| Compound | Space group | Case | Functional | Remark | Energy relative to the R3 order [meV/atom] |
|---|---|---|---|---|---|
| ordered In₁.₅Ga₀.₅O₃ | R3̄ | R-3 order with 12% unlike pairs | rev-vdW-DF2 | doubtful: it includes the strain energy of another functional's geometry | 8.296 |
| lithium niobium tantalum oxide (Li₂NbTaO₆) | R3̄ | R-3 order with 100% unlike pairs | PBEsol | doubtful: it includes the strain energy of another functional's geometry | 0.369 |
| InGa3O6 | R-3 | R-3 order with 12% unlike pairs | r2SCAN | - | 2.897 |
| GaAl3O6 | R-3 | R-3 order with 50% unlike pairs | LDA | doubtful: it includes the strain energy of another functional's geometry | 3.794 |